First-principles data

Cd2CP2O6Cl2·5H2O (P-1) by r2SCAN+rVV10 -> net spin moment 0.00 μ_B/atom
GeMgO8P2 (C2/m, #12) by r2SCAN meta-GGA -> net spin moment 0.00 μ_B/atom
CeInNi (P-62m, #189) by GGA-PBEsol -> net spin moment 0.00 μ_B/atom
alpha-CNb2 (Pnma, #62) by r2SCAN meta-GGA -> net spin moment 0.00 μ_B/atom
Hf7Rh3 (P6_3mc, #186) by r2SCAN meta-GGA -> net spin moment 0.00 μ_B/atom
infinite-layer CuO2Sr by r2SCAN+U -> net spin moment 0.00 μ_B/atom
Br6Na3Sc (P2_1/c, #14) by HSE06 hybrid DFT -> net spin moment 0.00 μ_B/atom
Li3O12V4 (P1, #1) by r2SCAN meta-GGA (remark: the magnetic order is undecided) -> net spin moment 0.00 μ_B/atom
Na2Se2 (P6_3/mmc, #194) by r2SCAN+rVV10 -> net spin moment 0.00 μ_B/atom
AgAlSnTe4 (I-4, #82) by HSE06 hybrid DFT -> net spin moment 0.00 μ_B/atom
orthorhombic LaTiO3 (Pnma) by r2SCANh -> net spin moment 0.00 μ_B/atom; vs experimental value: LaTiO3 (phase not stated): saturation moment per atom 0.0014 μB (polycrystal, 4.2 K, weak ferromagnet, approximate value)
Ti4C3N (R-3m) by r2SCAN meta-GGA -> net spin moment 0.00 μ_B/atom
ilmenite-type AsLiO3 by r2SCAN meta-GGA -> net spin moment 0.00 μ_B/atom
Rh5Sc (Cmmm, #65) by r2SCAN+rVV10 -> net spin moment 0.00 μ_B/atom
CdCl4Cu2 (P-42m, #111) by HSE06 hybrid DFT -> net spin moment 0.00 μ_B/atom
Nd2Pt8Si (Amm2, #38) by r2SCAN meta-GGA (remark: 4f moments left out) -> net spin moment 0.00 μ_B/atom
TaGe2 (P6222) by optB86b-vdW -> net spin moment 0.00 μ_B/atom
Li2O (Pnma, #62) by r2SCAN meta-GGA -> net spin moment 0.00 μ_B/atom
MoO3 (Pbcn, #60) by GGA-PBEsol -> net spin moment 0.00 μ_B/atom
γ2-Mn5Al8 (R3m) by r2SCAN meta-GGA -> net spin moment 0.28 μ_B/atom
O7Sc2Ti2 (Fd-3m, #227) by r2SCAN+rVV10 -> net spin moment 0.00 μ_B/atom
Ba12CuPd5 (C2/m, #12) by r2SCAN+rVV10 -> net spin moment 0.00 μ_B/atom
O2Sc2Sn (I4/mmm, #139) by r2SCAN+rVV10 -> net spin moment 0.00 μ_B/atom
Hf3O8Zr (P1, #1) by r2SCAN meta-GGA -> net spin moment 0.00 μ_B/atom
Pt3Sr7 (P6_3mc, #186) by r2SCAN meta-GGA -> net spin moment 0.00 μ_B/atom
CuSiPS (R3m) by HSE06+D3 -> net spin moment 0.00 μ_B/atom
La2NiO6Ti (R-3, #148) by r2SCAN+U -> net spin moment 0.00 μ_B/atom
Er4GaS2 (Cmcm, #63) by r2SCAN meta-GGA (remark: 4f moments left out) -> net spin moment 0.00 μ_B/atom
BRh15Sc5 (P4/mmm, #123) by r2SCAN meta-GGA -> net spin moment 0.00 μ_B/atom
Al2CS (P-3m1, #164) by r2SCAN meta-GGA -> net spin moment 0.00 μ_B/atom
AsCaLi (Pnma, #62) by optB86b-vdW -> net spin moment 0.00 μ_B/atom
CsNO3 (Pmmn) by r2SCAN+rVV10 -> net spin moment 0.00 μ_B/atom